Computed values

compound; symmetry; case; theory; remark; result
hexagonal lanthanum oxide; #164; O-site vacancy (VO), 6-fold La-coordinated O site, mean distance 2.73 Å, total magnetic moment 1 μB for q = +1 and 0 μB for q = 0; hybrid DFT (HSE06); such energies were too low in their lab check; "vertical PL energy, conduction band electron captured by the defect at q = +1 0.47 eV; Franck-Condon photoionization energy for electron release from charge 0 1.76 eV"
baddeleyite-type hafnium oxide; -; Ir substituting for Hf (IrHf), total magnetic moment 1 μB for q = -4 and 0 μB for q = -5, metastable configuration at q = -5; hybrid DFT (HSE06); "one charge is never the lowest (negative U); an unsure charge correction; the host also self-traps holes; such energies were too low in their lab check"; classical (Franck-Condon) emission energy for radiative hole capture at charge -5 3.93 eV